According to PBEsol, the Si impurity on the (0001) surface of hexagonal Ru (P6_3/mmc) (A-type step (close-packed, square microfacet) on the unreconstructed stepped (01-19) surface, terraces averaging 10.5 Å in width between alternating A- and B-type steps, substitutional Si on a first-layer Ru site at the terrace center, 1 Si per 8.1 Å of step length) has a vertical distance above the unrelaxed terrace plane of -0.10 Å and a nearest Si–Ru separation of 2.57 Å. According to PBEsol, atomic nitrogen adsorbed on the (111) surface of cubic Cu (Fm-3m) (unreconstructed vicinal (557) surface with A-type steps (close-packed, square microfacet), terrace width 12.4 Å, one N per 7.6 Å of step length, N in the hcp hollow site at the terrace center, bound to 3 terrace Cu atoms) has a vertical distance above the unrelaxed terrace plane of 1.04 Å and a nearest N–Cu separation of 1.82 Å. At the PBEsol level, the In impurity on the (111) surface of cubic Pd (Fm-3m) (indium adatom in a threefold fcc hollow of the terrace, coverage of one atom per 8.2 Å of step, on unreconstructed vicinal (332) with terraces of width 12.7 Å and close-packed B steps exposing triangular microfacets) shows a vertical distance above the unrelaxed terrace plane of 2.14 Å and a nearest In–Pd separation of 2.66 Å. At the PBEsol level, atomic sulfur adsorbed on the (111) surface of cubic Ni (Fm-3m) (surface: vicinal (332) (unreconstructed), step: B (close-packed, triangular microfacet), terrace width: 11.3 Å, coverage: 1 S/7.3 Å of step, site: mid-terrace hcp hollow, coordination: 3 Ni_terrace) shows a vertical distance above the unrelaxed terrace plane of 1.56 Å and a nearest S–Ni separation of 2.11 Å. At the PBEsol level, adsorbed atomic F on the (110) surface of Mo (Im-3m) (unreconstructed, with the step along [1-11], on the vicinal (5 4 -1) surface with terraces 11.5 Å wide, one F per 8.1 Å of step, with F in the terrace's middle, bonded to 3 Mo of the terrace) shows a vertical distance above the unrelaxed terrace plane of 1.41 Å and a nearest F–Mo separation of 2.12 Å. At the PBEsol level, the Ni impurity on the (111) surface of cubic Rh (Fm-3m) (hcp-site nickel adatoms on the 12.3 Å wide terraces of non-reconstructed vicinal (332), spaced 8.0 Å apart parallel to the close-packed B step with triangular microfacets) shows a vertical distance above the unrelaxed terrace plane of 1.69 Å and a nearest Ni–Rh separation of 2.36 Å. At the PBEsol level, the Ag impurity on the (111) surface of cubic Pt (Fm-3m) (hcp-site silver adatoms on the 12.8 Å wide terraces of non-reconstructed vicinal (332), spaced 8.3 Å apart parallel to the close-packed B step with triangular microfacets) shows a vertical distance above the unrelaxed terrace plane of 2.16 Å and a nearest Ag–Pt separation of 2.69 Å. At the PBEsol level, atomic sulfur adsorbed on the (111) surface of cubic Ag (Fm-3m) (surface: vicinal (332) (unreconstructed), step: B (close-packed, triangular microfacet), terrace width: 13.2 Å, coverage: 1 S/8.6 Å of step, site: mid-terrace hcp hollow, coordination: 3 Ag_terrace) shows a vertical distance above the unrelaxed terrace plane of 1.69 Å and a nearest S–Ag separation of 2.41 Å.